Calculated properties

ωB97M-V/SMD//B3LYP-D4 with no outer waters run on aqueous-phase [La(OH)₃(H₂O)₄], roughly pentagonal bipyramidal, singlet finished: La IAO atomic charge = 1.73 e, IAO group charge averaged over the hydroxide ligands = -0.61 e, mean IAO partial charge on the H₂O ligands = 0.03 e, q_IAO(most positive H) = 0.415 e
ωB97M-V/SMD//B3LYP-D4 with no outer waters run on [La(SO₄)(H₂O)₇]⁺ in aqueous solution, capped square antiprismatic, singlet, ligand bound by 2 sulfuryl O; ligand, in any protonation state: sulfate finished: La IAO atomic charge = 1.67 e, partial charge of the coordinated SO₄ group in the intrinsic atomic orbital basis = -1.55 e, mean IAO partial charge on the H₂O ligands = 0.13 e, q_IAO(most positive H) = 0.427 e
ωB97M-V/SMD//B3LYP-D4 with no outer waters run on [La(HPO₄)(H₂O)₈]⁺ in aqueous solution, capped square antiprismatic, singlet, ligand bound by 1 phosphoryl O, protonated at phosphoryl O; ligand, in any protonation state: phosphate finished: La IAO atomic charge = 1.70 e, partial charge of the coordinated HPO₄ group in the intrinsic atomic orbital basis = -1.50 e, mean IAO partial charge on the H₂O ligands = 0.10 e, q_IAO(most positive H) = 0.426 e